First-principles data

| Formula | Functional | Closest Ta-Ta approach [Å] |
|---|---|---|
| the Σ5 (001) twist grain boundary in bcc Ta | DFT (r2SCAN) | 2.78 |